compound & space group & case & functional & remark & ΔE$_f$ [eV] \\
\hline
Ga$_2$InAs$_3$ & P3m1 & neutral F interstitial (F$_\text{i}$), 24-atom cell, from the pure elements & DFT (PBE) & - & -1.97 \\
Te-I & - & neutral H interstitial (H$_\text{i}$), 27-atom cell, from the pure elements & PBE+D3(BJ) & doubtful & 0.92 \\
Si4C3Ge & P-43m & neutral Si interstitial, 64-atom cell, from the pure elements & DFT (r2SCAN) & - & 2.81 \\
Sn$_6$CuAu$_5$ & P$\bar{3}$m1 & neutral Sn vacancy (V$_\text{Sn}$) (site 1 of 3), 36-atom cell, from the pure elements & DFT (PBEsol) & doubtful & 1.44 \\
Al$_2$Rh & P4/mmm & neutral Rh vacancy (V$_\text{Rh}$), 24-atom cell, Al-rich & DFT-LDA & doubtful: it includes the strain energy of another functional's geometry & 0.95 \\
GaAl3N4 & P-43m & neutral H interstitial, 32-atom cell, from the pure elements & r2SCAN+rVV10 & doubtful: it includes the strain energy of another functional's geometry & 3.72 \\
ordered MoSe$_{1.25}$S$_{0.75}$ & Cm & neutral Se vacancy (V$_\text{Se}$) (site 5 of 5), 24-atom cell, from the pure elements & PBE+D3(BJ) & - & 3.06 \\
MoSeTe & P$\bar{3}$m1 & neutral native Te interstitial (Te$_\text{i}$), 24-atom cell, from the pure elements & DFT-LDA & doubtful: it includes the strain energy of another functional's geometry & 2.50 \\
TaNb3N4 & Pmm2 & neutral Nb vacancy (site 2 of 3), 32-atom cell, from the pure elements & DFT (PBEsol) & - & 2.12 \\
Na5CoSO2 & P4/mmm & neutral Na interstitial, 36-atom cell, from the pure elements & DFT (PBE) & - & 0.91 \\
WNbSe$_4$ & P$\bar{6}$m2 & neutral native Se interstitial (Se$_\text{i}$), 54-atom cell, from the pure elements & optB88-vdW & doubtful: it includes the strain energy of another functional's geometry & 2.80 \\
AlCuTe$_2$ & P$\bar{3}$m1 & neutral Cu on the Te site (Cu$_\text{Te}$), 36-atom cell, from the pure elements & PET-OMat-S (machine-learned potential) & - & 0.49 \\
ordered In$_{0.375}$Ga$_{0.25}$Al$_{0.375}$N & P3m1 & neutral Al on the In site (Al$_\text{In}$) (site 1 of 3), 48-atom cell, from the pure elements & DFT (PBE) & - & -3.50 \\
PtTl2 & I4/mcm & neutral Tl-on-Pt antisite, 24-atom cell, Tl-rich & DFT-LDA & doubtful: it includes the strain energy of another functional's geometry & 0.56 \\
W2MoN3 & P3m1 & neutral Mo vacancy (site 2 of 2), 48-atom cell, from the pure elements & DFT (r2SCAN) & doubtful: it includes the strain energy of another functional's geometry & 1.35 \\
hexagonal La2O3 & P-3m1 & neutral O vacancy (4-fold site), 30-atom cell, O-rich & DFT (r2SCAN) & - & 6.90 \\
Na$_4$K$_4$AsPCl$_2$ & Pm & neutral Cl vacancy (V$_\text{Cl}$) (site 2 of 2), 24-atom cell, from the pure elements & DFT (PBEsol) & - & 3.95 \\
beta-Ge$_3$N$_4$ & - & neutral N vacancy (V$_\text{N}$) (site 2 of 2), 28-atom cell, N-rich & DFT-LDA & doubtful: it includes the strain energy of another functional's geometry & 3.10 \\
LaAs$_3$O$_9$ & C222$_1$ & neutral O vacancy (V$_\text{O}$) (site 1 of 5), 26-atom cell, from the pure elements & DFT (PBEsol) & - & 2.22 \\
TiSi$_2$C$_3$ & I$\bar{4}$m2 & neutral C on the Si site (C$_\text{Si}$), 54-atom cell, from the pure elements & optB88-vdW & doubtful: it includes the strain energy of another functional's geometry & 3.72 \\
ordered Sn$_{0.5}$Ge$_{0.5}$O$_2$ & Cmmm & neutral Ge on the Sn site (Ge$_\text{Sn}$), 24-atom cell, from the pure elements & DFT (PBE) & doubtful: it includes the strain energy of another functional's geometry & -0.03 \\
ZnAgMg$_2$ & Fm$\bar{3}$m & neutral Zn on the Mg site (Zn$_\text{Mg}$), 32-atom cell, from the pure elements & PBE+D3(BJ) & doubtful: it includes the strain energy of another functional's geometry & 0.55 \\
ordered Mg$_{0.6}$Zn$_{0.4}$S & I4/mmm & neutral Mg vacancy (V$_\text{Mg}$) (site 2 of 2), 50-atom cell, from the pure elements & DFT (r2SCAN) & - & 5.43 \\
ordered TiTa$_{0.5}$Nb$_{0.5}$Si$_4$ & Cm & neutral Si vacancy (V$_\text{Si}$) (site 3 of 6), 24-atom cell, from the pure elements & PET-OMat-S (machine-learned potential) & - & 0.94 \\
VN & P63/mmc & neutral V vacancy (site 1 of 2), 32-atom cell, N-rich & DFT (PBE) & - & 2.11 \\
ZrSiO$_4$ & F$\bar{4}$3m & neutral Si vacancy (V$_\text{Si}$), 24-atom cell, from the pure elements & DFT (PBEsol) & - & 14.72 \\
CsO$_2$ & I4/mmm & neutral O vacancy (V$_\text{O}$), under -2% of biaxial strain in the (001) plane, 24-atom cell, Cs-rich & DFT (PBEsol) & - & 0.48 \\
GaInO$_3$ & Cm & neutral Cu interstitial (Cu$_\text{i}$), 30-atom cell, from the pure elements & PBE+D3(BJ) & doubtful: it includes the strain energy of another functional's geometry & 2.72 \\
Ga$_7$Te$_{10}$ & R32 & neutral Ga vacancy (V$_\text{Ga}$) (site 1 of 3), 34-atom cell, Te-rich & PBE+D4 & doubtful: it includes the strain energy of another functional's geometry & 1.50 \\
TaSi$_2$ & P3$_2$12 & neutral Ta vacancy (V$_\text{Ta}$), 27-atom cell, Si-rich & PET-MAD-S 1.6 (machine-learned potential) & - & 2.32 \\
TiGeO$_4$ & Cmmm & neutral Ti vacancy (V$_\text{Ti}$), 24-atom cell, from the pure elements & vdW-DF & doubtful: it includes the strain energy of another functional's geometry & 14.43 \\
shandite-type Ni3Sn2S2 & R-3m & neutral S vacancy, 28-atom cell, from the pure elements & MACE-MPA-0 (machine-learned potential) & - & 1.94 \\